Simulation summary

Crystal; Symmetry; Case; Functional; Result
GaAl2P2As; P3m1, no. 156; +0.75% biaxial strain in the (0001) plane; M06-SX; calculated lowest direct bandgap 2.549 eV
AgIn2AlF6; Fm-3m, no. 225; -; HSE; "calculated density 5.037 g/cm^3; average distance from each atom to its closest neighbor 2.131 Å; cell parameter a 8.577 Å; mean distance d_avg of the 12 nearest atoms from the In site 3.050 Å"